P42/nmc ZrO2 containing 6.25 cation% Y, compensating O vacancies on 1.56% and further uncompensated O vacancies on 1.56% of the O sites (fully relaxed, single Zr30Y2O62 SQS) was studied in HSE (remark: not checked against measurements), where its orientationally averaged ε_∞ equals 4.84. tetragonal (P42/nmc) Hf0.75Zr0.25O2 with uncompensated vacancies on 3.12% of the O sites (stress-free, one quasi-random Hf24Zr8O62 cell) was studied in GGA-PBEsol (remark: not checked against measurements), where its orientationally averaged ε_∞ equals 5.75. tetragonal (P42/nmc) ZrO2 with Ni on 6.25% of the cation sites and compensating vacancies on 3.12% of the O sites (stress-free, one quasi-random Zr30Ni2O62 cell) was studied in r²SCAN (remark: not checked against measurements), where its orientationally averaged ε_∞ equals 5.03. Within DFT-LDA, monoclinic (P21/c) HfO2 with Al on 6.25% of the cation sites and P on 6.25% of the cation sites (stress-free, one quasi-random Hf28Al2P2O64 cell) (remark: not checked against measurements) is found to have an orientationally averaged ε_∞ of 4.74.